When the gas-phase dissociation GeF3(OH) → GeF3 + OH is calculated with ωB97M-V//ωB97X-D3(BJ) (remark: not checked against measurements), the bond dissociation energy at 0 K is 4.34 eV.
When CCO adsorbed on Ru(10-11) is calculated with rev-vdW-DF2, the sum of net atomic Bader charges over the adsorbate is -0.56 e, the adsorbate-induced work function change, one adsorbate per 0.93 nm² is 0.07 eV and the top harmonic vibrational frequency of the adsorbed species is 2067 cm^-1.
When the cleavage of the Si–Si bond in the Si cluster model SiH(OH)2-SiH3 by aqueous HF2⁻ (3 additional explicit H₂O, etchant at 1 mol L⁻¹, associative reaction path) is calculated with ωB97M-V/C-PCM//B3LYP-D4 (remark: this method missed its lab check), the ΔG‡ at 25 °C (maximum rise in G from the reactants or any prior minimum) is 53.8 kJ/mol and the base-10 logarithm of the per-bond Eyring rate in s⁻¹ at 25 °C and an etchant concentration of 1 mol L⁻¹ is 3.4.
When polar orthorhombic Hf0.5Zr0.5O2 (space group 29) with cation-site Zn at 6.25% and compensating O vacancies on 3.12% of the O sublattice (zero external stress, one special quasi-random Hf15Zr15Zn2O62 cell, domain-wall-free switching with interchange of the spacer and polar layers) is calculated with r2SCAN+rVV10, the transition-state volume per cation is 33.53 Å³ and the calculated bandgap (at the transition state) is 4.0 eV.
When planar-constrained hexagonal h-Al0.75Sc0.25N with 4.17% of the cations replaced by Lu (zero stress, one Al34Sc12Lu2N48 special quasirandom structure (SQS)) is calculated with r2SCAN+rVV10, the cell volume normalized per cation site is 21.70 Å³ and the c/a is 1.257.
When the SiF3-GeH3 cluster model of SiGe at the second transition state of silicon–germanium bond scission by OH⁻ in aqueous medium (3 further explicit waters, etchant at 1 mol/L, associative path; at this point: 2 H transfers) is calculated with B3LYP-D4/C-PCM, the Si-Ge bond distance (bond to the leaving group) is 2.390 Å and the magnitude of the imaginary wavenumber is 362 cm^-1.
When the aqueous equilibrium [Sn(OH)4(H2O)2] + C6H6O2 ⇌ [Sn(C6H4O2)(OH)2(H2O)2] + 2 H2O (ligand, in any protonation state: catecholate) is calculated with ωB97M-V/SMD//B3LYP-D4 with 12 explicit outer waters plus a DLPNO-CCSD(T) correction found without them (remark: not checked against measurements, and ωB97M-V/SMD's mean absolute error on binding constants is 1.8 log units), the common logarithm of the reaction equilibrium constant at 25 °C is 6.8.
When the reaction O-H* + SiH3(NiPr2) → O-SiH3* + HNiPr2 (first ligand exchange) on hydroxylated wz-ZnO(0001) with 5.6 bridging OH per nm² (lateral cell area of 1.08 nm²) is calculated with rev-vdW-DF2//r2SCAN+rVV10 (remark: not checked against measurements; other bonds change too; the polar slab has an unscreened field), the adsorption energy prior to reaction, negative for binding is -1.18 eV.
When the Sc/Si-terminated ScSi(010) surface with a layer of adsorbed NH (lattice parameters c < a < b) (lateral cell area: 1.16 nm²) is calculated with rev-vdW-DF2 (remark: not checked against measurements; the surface itself rearranges), the mean formation energy per adsorbate at 8.6 per nm², against NH3(g) and H2(g) is -0.62 eV and the mean formation energy per adsorbate at 10.3 per nm², against NH3(g) and H2(g) is -0.64 eV.
When tetrakis(dimethylamido)hafnium adsorbed on a full inhibitor layer of butylphosphonic acid (bound by BuPO3H2 → PC4H10O3* + ½ H2; 5.4 per nm²), less one molecule per cell, on bare W(110) (1.48 nm² cell) is calculated with optB88-vdW//r2SCAN+rVV10 (remark: not checked against measurements; the reference layer relaxed to a lower form), the energy change on adsorption of the intact molecule (negative if bound) is -0.90 eV.
When an In atom (bonded to 6 O at 2.13 to 2.42 Å) in melt-quenched amorphous InGaZnO4 (quench rate 3 K/ps) (melt-quench model no. 7, without defects) is calculated with HSE06 on r2SCAN geometries (remark: such values missed their lab check, which had only other elements; a learned potential made the glass), the ¹¹⁵In NMR quadrupolar coupling parameter C_Q is 202 MHz.
We ran LAK on r2SCAN geometries on an O atom (bonded to 2 In and 2 Zn at 1.95 to 2.22 Å) in amorphous indium gallium zinc oxide with an atomic ratio of In:Ga:Zn = 3:1:2 (melt-quench model no. 6, without defects) (remark: such values missed their lab check; a learned potential made the glass; the sign means little, as η is near 1) and found that its electric quadrupole coupling constant C_Q of the O-17 nucleus is -1.49 MHz.
We ran RPBE//rev-vdW-DF2 on the reaction CH2CCHCH* → CH2CCHC* + H* on Rh(111) and found that its activation barrier relative to the adsorbed reactant is 0.56 eV.
When Hf on Si's site next to a vacancy of O in alpha-quartz SiO2 in P3221 (charge -1, spin 1/2, about C1 symmetry, nucleus: Si with 4 O at 1.58 to 1.63 Å, 3.23 Å from the atom with the most spin) is calculated with HSE06 (remark: a lower, rearranged state exists; the isotropic part lacks core polarization), the A_iso(²⁹Si) is -12.3 MHz and the axial component b of the ²⁹Si hyperfine tensor (A∥ = a + 2b) is -0.86 MHz.
When a Pca2_1 Hf0.5Zr0.5O2 (111) slab in vacuum (5 cation layers) (c-axis polarization, plane-by-plane Hf/Zr alternation, 1 extra Cl⁻ on the + surface and as many extra H⁺ on the − surface per 45 Å² cell) is calculated with r2SCAN+rVV10 (remark: not checked against measurements; sensitive to the arrangement of H), the electron potential energy in vacuum outside the positive polar surface minus that outside the negative one is 1.43 eV and the ionisation energy minus that of the adsorbate-free film (taken from the bulk valence band edge, mean of both sides) is -0.16 eV.
When the reaction GeH3C4H9(g) → GeH2C4H9* + H* (dissociative adsorption) at two bonded surface atoms (bare Ge and bare Ge) on otherwise H-covered Ge(110) (1.36 nm² cell) is calculated with HSE06-D3(BJ)//r2SCAN+rVV10 with a ωB97M-V cluster correction (remark: r2SCAN+rVV10 missed its lab check on barriers), the energy barrier measured from the adsorbed state is 0.83 eV, the apparent activation energy (TS relative to the separated reactants) is 0.14 eV, the reverse activation energy is 2.19 eV and the effective energy barrier (largest climb from any state to any later state on the path) is 0.83 eV.